Calculated properties

According to LDA, rhombohedral ordered ScSe0.5Te0.5 (R-3m) (remark: without LO-TO splitting) has a highest zone-center phonon of 267 cm⁻¹.